compound  space group  system  theory  density of states within about 0.2 eV of the Fermi level [states/eV per atom]
Cu2Ga3  P-3m1, No. 164  under uniaxial strain of +2.25% in the [0001] direction, other dimensions fixed  LDA (VWN)  0.371